Computed values

With LAK on r2SCAN geometries, we obtain for an In atom (bonded to 5 O; 3.98 Å from the defect) at an O vacancy holding two H (charge +2; as one H on metal and a hydroxyl; the missing O was bonded to 3 In; nearest metals In at 1.8 Å, In at 2.5 Å, In at 2.7 Å, Zn at 3.3 Å and In at 3.5 Å) in amorphous In-Ga-Zn-O (In:Ga:Zn = 3:1:1) (remark: such values missed their lab check, which had only other elements; a learned potential made the glass) a quadrupole coupling C_Q of ¹¹⁵In of -223 MHz.

Calculations on the recoil ejection of F from the surface of α-quartz SiO2(0001) with 9.7 F per nm² (F recoil perpendicular to and away from the surface, outermost site, 1 F–Si surface bond, cell area 1.44 nm², 0 K) with r2SCAN molecular dynamics (remark: not checked against measurements) yield a threshold recoil energy of 8.48 eV and a ratio of the threshold recoil energy to the frozen-atom removal energy of 1.21.

With HSE06 on r2SCAN geometries, we obtain for an In atom (neighbours O at 2.05, 2.08, 2.14, 2.15 and 2.18 Å; nearest metal Zn at 3.03 Å; 5.15 Å from the defect) at an O vacancy holding one H (charge 0; as H on metal; the missing O was bonded to 1 Ga and 2 Zn; nearest metals Ga at 1.7 Å, Zn at 1.8 Å, Zn at 1.8 Å, In at 3.1 Å and Zn at 3.5 Å) in amorphous InGaZnO$_{4}$ with a low mass density of 5.24 g cm⁻³ (remark: not checked against measurements; a learned potential made the glass; it may ionize in a larger cell; this method's Ga and In couplings were 30 to 70% too small in two measured radicals; the isotropic part lacks core polarization; this form is never the stable one in HSE06) an isotropic ¹¹⁵In hyperfine coupling of 92.0 MHz, a principal ¹¹⁵In hyperfine value (smallest in size) of 88.0 MHz, a principal ¹¹⁵In hyperfine value (middle in size) of 89.0 MHz and a principal ¹¹⁵In hyperfine value (largest in size) of 98.0 MHz.

Calculations on an isolated pair of neutral C and Os atoms (lowest electronic state found, relative to the separate atoms) with scalar-relativistic PBE0 (remark: not checked against measurements; lacks spin-orbit coupling, which matters here) yield an interaction energy (1.4 Å apart) of -3.868 eV and an interaction energy (1.5 Å apart) of -5.734 eV.

With r2SCAN, we obtain for an O interstitial defect paired with a H interstitial defect in diamond cubic silicon (charge -1, Cs symmetry, local vibrational mode: the 3rd highest of 5, a bend or wag of H across its bond to Si) (remark: less sure, as it changed much in a smaller cell) a share of the mode's kinetic energy (on the defect's H) of 0.97 and an angle of the motion from a ⟨110⟩ direction (for the defect's H) of 0 degrees.

With rev-vdW-DF2 on r2SCAN+rVV10 geometries, we obtain for one Nb atom on free-standing monolayer GaS with one S vacancy in the upper face (remark: not checked against measurements; the atom pulls one of the sheet's from its place; leaving the opening costs more) a barrier to pass through the sheet from its deepest site of 2.64 eV.

With PBEsol on rescaled r2SCAN geometries, we obtain for the Al-Al pair (Al on Ru's site) in Ru in P63/mmc (96-site supercell, 4.36 Å apart, on lattice sites 4.27 Å apart, sharing 3 host neighbours) (remark: the same calculation in r2SCAN missed its lab check on indium's pairs in Cu and Ag; the interaction reaches far, so further shells and periodic images may matter) a binding energy (positive if they attract) of -0.357 eV.

With r2SCAN+rVV10//rev-vdW-DF2, we obtain for MoCl$_{4}$ adsorbed on Mo(110) already carrying 8.0 Cl adatoms per square nanometre (surface cell area 1.12 nm²) (remark: the same calculation in rev-vdW-DF2 missed its lab check on clean surfaces; the layer rearranges into a higher form than its reference, and a lower one may exist; an adsorbed state may be short-lived) an adsorption energy (negative if bound) of -0.53 eV.

With ωB97X-D3(BJ), we obtain for the reactant complex of the gas-phase ligand exchange MoHCp(CO)3 + AlH3 → MoH2(CO)3 + AlH2Cp (spin multiplicity 1) a Mo-C distance (bond that the reaction breaks) of 2.29 Å, a Mo-C Mayer bond order (bond that the reaction breaks) of 2.18, a Al-H distance (bond that the reaction breaks) of 1.60 Å, a Al-H Mayer bond order (bond that the reaction breaks) of 0.94, a Mo-H distance (bond that the reaction forms) of 3.54 Å and a Mo-H Mayer bond order (bond that the reaction forms) of 0.00.

Calculations on a Ge-for-In substitution in zinc-blende indium arsenide in #216 (q = +1) with r2SCAN yield a displacement of Ge from the lattice site of 0.00 Å.

Calculations on an As-for-Al substitution in alpha-alumina in #167 with r2SCAN with HSE06 band edges (remark: the host's gap may be too narrow) yield a transition level above valence band (+2/0) of 3.67 eV, a transition level below conduction band (+2/0) of 4.44 eV, a transition level above valence band (0/-1) of 6.16 eV, a transition level below conduction band (0/-1) of 1.95 eV, a transition level above valence band (-1/-2) of 6.63 eV and a transition level below conduction band (-1/-2) of 1.48 eV.

Calculations on tetragonal (P42/nmc) ZrO2 with Al on 6.25% of the cation sites and W on 3.12% of the cation sites (stress-free, one quasi-random Zr29Al2WO64 cell) with LDA (remark: not checked against measurements; the tetragonal cell is distorted, and is tetragonal only on average) yield a shortest edge of the pseudocubic cell of 5.015 Å, a middle edge of the pseudocubic cell of 5.023 Å and a longest edge of the pseudocubic cell of 5.153 Å.